Computed values

pristine Ru(0001), reaction [C8H17S]* + Ru(tmm)(CO)3 → [C8H17S]Ru(tmm)(CO)2* + CO (Ru(tmm)(CO)3 = tricarbonyl(trimethylenemethane)ruthenium) at a full inhibitor layer of 1-octanethiol (bound by OctSH → C8H17S* + ½ H2; 5.7 per nm²), surface cell area 1.57 nm² | optB88-vdW//r2SCAN+rVV10 (remark: not checked against measurements; from a constrained structure, not a true saddle) | apparent activation energy relative to the separated reactants: 3.52 eV | activation barrier relative to the adsorbed state: 3.94 eV
O-precovered W(110) (θ = 0.5 ML, threefold hollows, 2×1 structure), reaction Ru(EtCp)2 → C14H17Ru* + H* (by C-H scission, on the surface's metal atoms; Ru(EtCp)2 = bis(ethylcyclopentadienyl)ruthenium) at a full inhibitor layer of aniline (bound by aniline → C6H6N* + ½ H2; 3.5 per nm²), less one molecule per cell,, surface cell area 1.70 nm² | r2SCAN+rVV10 (remark: not checked against measurements) | apparent activation energy relative to the separated reactants: 0.12 eV | activation barrier relative to the adsorbed state: 1.32 eV | ΔE‡ shift of the TS level by the inhibitor (inhibited − uninhibited, best site on each): 0.61 eV | reaction energy from the separated reactants to the adsorbed products: -1.02 eV
amorphous HfO2 surface bearing 6.7 OH groups per nm², reaction O-H* + Hf(NMe2)4 → O-Hf(NMe2)3* + HNMe2 (Hf(NMe2)4 = tetrakis(dimethylamido)hafnium) at a full inhibitor layer of (3-aminopropyl)triethoxysilane (bound by APTES + H* → SiC7H18NO2* + C2H6O; 1.7 per nm²), less one molecule per cell,, surface cell area 1.19 nm² | HSE06-D3(BJ)//r2SCAN+rVV10 (remark: not checked against measurements; one patch of a glass that a learned potential made; the reference layer relaxed to a lower form) | apparent activation energy relative to the separated reactants: -1.13 eV | activation barrier relative to the adsorbed state: 0.38 eV | ΔE‡ shift of the TS level by the inhibitor (inhibited − uninhibited, best site on each): 0.92 eV | reaction energy from the separated reactants to the adsorbed products: -2.04 eV | reaction energy between isolated reactants and isolated products: -1.57 eV